Compound  Space group  Functional  Remark  Result
PbSi$_4$C$_5$  R3m  r2SCAN meta-GGA  -  orientationally averaged effective hole mass (harmonic average) 0.599 m_0
ZrSe$_2$  P6$_3$/mmc  SCAN  doubtful: it includes the strain energy of another functional's geometry  E − E(P42/nmc) -115.4 meV atom⁻¹